{"compound": "tetragonal MoO₂", "system": "under uniaxial strain of +3.6% in the [001] direction", "method": "r2SCAN", "remark": "doubtful", "average DOS within approximately ±0.2 eV of the Fermi level [states/eV per atom]": 0.183, "electron spin polarization in an energy window around E_F [%]": 100}
{"compound": "PdNi₃", "space_group": "Pmmn, No. 59", "method": "PBEsol", "average DOS within approximately ±0.2 eV of the Fermi level [states/eV per atom]": 2.053, "electron spin polarization in an energy window around E_F [%]": -82.36, "largest atomic spin magnetic moment [Bohr magnetons]": 0.719}